- Sr2PuBr6 (C2/m): r²SCAN+rVV10 effective electron mass in the b direction 0.20 m_e, electron m* (∥ a) 1.1 m_e, effective mass of electrons along the ab-plane normal 34 m_e